DFT results

NiCu₂ (I4/mmm) | PET-OMat-S (machine-learned potential) | volume 11.4 Å3/atom
MoSSe (Cm), +0.75% biaxial strain in the (100) plane | rVV10 | volume 20.1 Å3/atom
SrZnGa₄ (P6/mmm) | HSE06 hybrid DFT | volume 21.1 Å3/atom
Sc₂Pd₃Pt (R-3m) | DFT (PBEsol) | volume 16.8 Å3/atom